Formula & Symmetry & System & Theory & Remark & Result \\
\hline
Rb$_{3}$AsTe$_{3}$ & C2/c & temperature: 300 & r²SCAN+rVV10 & - & lattice thermal conductivity along c at 300 K by the Boltzmann equation in r2SCAN 0.33 W/(m K) \\
chalcopyrite AgInS2 & I-42d & temperature: 600, bands: hse06, doping: 19 & Boltzmann transport with scattering in proportion to the density of states (r²SCAN's bands fitted to HSE06's, with spin-orbit coupling) & - & Seebeck coefficient with 10¹⁹ electrons per cm³ at 600 K, with scattering in proportion to the density of states -123 μV/K; Seebeck coefficient with 10¹⁹ holes per cm³ at 600 K, with scattering in proportion to the density of states 323 μV/K \\
TlHf$_{2}$V$_{3}$O$_{12}$ (thallium hafnium vanadium oxide) & R-3c & - & r2SCAN & - & density 4.95 g/cm³; energy above competing phases -24 meV/atom; cohesive energy 6.36 eV/atom \\
Pt2IrTeSe5 & Cm & - & r2SCAN & - & density 9.41 g/cm³; energy above competing phases 19 meV/atom; cohesive energy 4.13 eV/atom; states at Fermi level 0.20 per eV per atom \\
AsOCl & P2$_{1}$2$_{1}$2$_{1}$ & - & r²SCAN+D4 & - & shear modulus 7 GPa; Young's modulus 17 GPa \\
1T-SiTe$_{2}$ & - & - & r²SCAN+D4 & - & volume 28 Å³ per atom \\
Sb2TeSe2 & R3m & (11-20) surface & r2SCAN & - & surface energy 0.3 J/m² \\
CaIn$_{4}$Se$_{7}$ (calcium indium selenide) & C2 & (201) surface plane & r2SCAN & may be polar & surface energy 0.5 J/m² \\
Tl$_{4}$TiSnO$_{6}$ (thallium titanium tin oxide) & Pmn2$_{1}$ & - & r²SCAN+U & - & shear modulus 14 GPa; Young's modulus 33 GPa \\
Zr$_{4}$Mo intermetallic & P-1 & - & r2SCAN & - & formation energy 0.0 eV per atom \\
WPd$_{4}$ intermetallic & I4/m & - & r2SCAN & - & density 13.67 g/cm³; energy above competing phases 25 meV/atom; cohesive energy 4.94 eV/atom; states at Fermi level 0.77 per eV per atom \\
Ta$_{3}$MnFe$_{4}$Sb$_{4}$ (tantalum manganese iron antimonide) & P-43m & - & r2SCAN & - & volume 17 Å³ per atom \\
HfH3 & P63/mmc & - & r2SCAN & - & formation energy -0.4 eV per atom \\
La$_{2}$Mn$_{2}$O$_{7}$ (lanthanum manganese oxide) & Fd-3m & - & r²SCAN+U & - & largest atomic moment 2.80 μB; magnetisation 0.51 T; lead of parallel spins over the best other order 8 meV per magnetic atom \\
YGaH2 & Cmcm & (130) surface & r²SCAN+rVV10 & - & surface energy 0.9 J/m² \\
MgNiTe (magnesium nickel telluride) & F-43m & - & Meep, on r²SCAN & - & wire-grid extinction ratio at 365 nm 27.4 dB; wire-grid transmittance at 365 nm 66 % \\
CdSb2 & P21/c & - & r²SCAN+rVV10 & - & density 5.60 g/cm³; energy above competing phases 31 meV/atom; cohesive energy 2.33 eV/atom \\
Cu7Ag & Pmmm & - & r2SCAN & - & phonon-limited resistivity at 300 K along the best direction in r2SCAN, with any correction for spin-orbit coupling 1.93 μΩ cm \\
MgHgZnP$_{2}$ (magnesium mercury zinc phosphide) & I4$_{1}$/acd & (110) surface plane & r2SCAN & - & surface energy 0.6 J/m² \\
AlVO4 & P2/c & - & DD-RSH-CAM & - & calculated excess of the least direct gap over the band gap by DD-RSH-CAM 0.06 eV \\
HfSn4Ta3S8 & P63/mmc & - & Meep, on r²SCAN+rVV10 & - & contrast of the mask's dense lines 95.1 %; mask's difference in best focus between two pitches 6.0 nm \\
AgCd2InS4 & Cm & - & phonons at Γ and the response to a field (r²SCAN+rVV10) & - & static permittivity, as AMSET was given it 9.7; polar phonon's effective energy 29 meV \\
RbB2AsO6 & I-42d & - & r2SCAN & - & volume 12 Å³ per atom \\
CdBe$_{3}$Se$_{4}$ (cadmium beryllium selenide) & Pmn2$_{1}$ & (120) surface plane & r2SCAN & - & surface energy 0.4 J/m² \\
LuSe2 & Immm & - & vdW-DF-cx & - & calculated band gap 0.0 eV \\
inverse perovskite Sc$_{3}$AlN & - & spin-orbit: if heavy & r2SCAN & - & resistivity at 300 K of a square wire 8 nm wide in r2SCAN, with any correction for spin-orbit coupling 55.0 μΩ cm \\
AgIn$_{5}$ intermetallic & P4/mmm & - & r2SCAN & - & volume 24 Å³ per atom \\
HfZrO$_{4}$ (hafnium zirconium oxide) & P-1 & - & Boltzmann equation in r²SCAN & - & share of the lattice thermal conductivity that is tunnelling between modes at 300 K by the Boltzmann equation in r2SCAN 4.00 %; ratio of the best direction's lattice thermal conductivity to the worst's at 300 K by the Boltzmann equation in r2SCAN 1.33; lattice thermal conductivity in its worst direction at 300 K by the Boltzmann equation in r2SCAN 8.34 W/(m K); mean width of the phonons, as a share of their frequency, in r2SCAN at 300 K 1.5 %; mean lattice thermal conductivity in r2SCAN at 300 K 9.96 W/(m K) \\
CaCo$_{2}$Si$_{2}$ (calcium cobalt silicide) & I4/mmm & (116) surface plane, nonmagnetic calculation & PBEsol & - & surface energy 1.8 J/m² \\
RbRh$_{5}$S$_{8}$ (rubidium rhodium sulfide) & C2/m & - & HSE06 & - & calculated least direct gap 1.74 eV \\
CuS$_{2}$ (copper sulfide) & Pnnm & - & r²SCAN, from the optical spectrum & - & plasma energy of the free electrons 4.96 eV \\
Ni$_{2}$SbAs & P-6m2 & - & r²SCAN+rVV10 & - & formation energy -0.3 eV per atom \\